Computed values

Cu5NbO4 in P1, #1 | r2SCAN | crystal density 6.14 g/cm^3 | energy above the lowest-energy combination of other phases 46 meV per atom | cohesive energy per atom 4.92 eV/atom | density of states at the Fermi level 0.06 per eV per atom
BFeSi in C2/m, #12 | r2SCAN | average volume per atom 10.0 Å³ per atom